DFT results

With WC, we obtain for strontium monoxide (P6_3/mmc, hexagonal) (started as wurtzite) (remark: doubtful: it includes the strain energy of another functional's geometry) a ΔE relative to the B1 phase of 75.68 meV atom⁻¹.